At the r²SCAN+D3(BJ)-ATM level, neutral In on the Bi site (In<sub>Bi</sub>) in Au<sub>3</sub>InSnBi (R3, #146) (24-atom supercell, elemental reference states) shows a formation energy E<sub>f</sub> of -0.34 eV.
According to PET-OMAD-S (machine-learned potential), a neutral Sc vacancy (site 2 of 3) in Sc5IrPt4 (P4/mmm) (40-atom cell, from the pure elements) has a formation energy E<sub>f</sub> of 2.97 eV.
At the HSE06 level, neutral Ga on the Sc site (Ga<sub>Sc</sub>) in ScRuGa<sub>5</sub> (P4/mmm, #123) (28-atom supercell, elemental reference states) (remark: doubtful: it includes the strain energy of another functional's geometry) shows a formation energy E<sub>f</sub> of 3.71 eV.
According to r²SCAN, neutral S on the Pt site (S<sub>Pt</sub>) in PtSTe (C2/m, #12) (36-atom supercell, elemental reference states) (remark: doubtful: it includes the strain energy of another functional's geometry) has a formation energy E<sub>f</sub> of 2.41 eV.
At the PBEsol level, neutral Cu on the Zn site (Cu<sub>Zn</sub>) in La<sub>4</sub>CuZn (P4/mmm, #123) (24-atom supercell, elemental reference states) shows a formation energy E<sub>f</sub> of 0.42 eV.
According to MACE-MPA-0 (machine-learned potential), neutral Sb on the Ga site (Sb<sub>Ga</sub>) (site 5 of 5) in Ga<sub>5</sub>Al<sub>2</sub>As<sub>4</sub>Sb<sub>3</sub> (P1, #1) (42-atom supercell, elemental reference states) has a formation energy E<sub>f</sub> of 1.39 eV.
According to PBEsol, the neutral La vacancy (V<sub>La</sub>) (next to 4 Cl and 2 In) in La<sub>4</sub>InCl<sub>5</sub> (P-1, #2) (30-atom supercell, elemental reference states) has a formation energy E<sub>f</sub> of 1.41 eV.
According to WC, a neutral Mn-on-Ge antisite in MnPt7Ge2Bi2 (I4/mmm) (24-atom cell, from the pure elements) (remark: doubtful: it includes the strain energy of another functional's geometry) has a formation energy E<sub>f</sub> of 2.15 eV.
At the PBEsol level, the neutral In vacancy (V<sub>In</sub>) (site 1 of 3) in In<sub>3</sub>Ga<sub>2</sub>Al<sub>2</sub>As<sub>7</sub> (P1, #1) (28-atom supercell, elemental reference states) (remark: doubtful) shows a formation energy E<sub>f</sub> of 3.16 eV.
At the vdW-DF2 level, the neutral As vacancy (V<sub>As</sub>) (next to 3 Al and 1 In) in In<sub>4</sub>Al<sub>3</sub>P<sub>4</sub>As<sub>3</sub> (P1, #1) (28-atom supercell, elemental reference states) shows a formation energy E<sub>f</sub> of 3.12 eV.
According to HSE06, neutral Pd on the Sc site (Pd<sub>Sc</sub>) (4-fold site) in Sc<sub>6</sub>PdSi<sub>2</sub> (P31m, #157) (27-atom supercell, elemental reference states) (remark: doubtful: it includes the strain energy of another functional's geometry) has a formation energy E<sub>f</sub> of -1.56 eV.
According to SOGGA, the neutral P vacancy (V<sub>P</sub>) in CdSiAsP (I2<sub>1</sub>2<sub>1</sub>2<sub>1</sub>, #24) (32-atom supercell, elemental reference states) (remark: doubtful: it includes the strain energy of another functional's geometry) has a formation energy E<sub>f</sub> of 2.65 eV.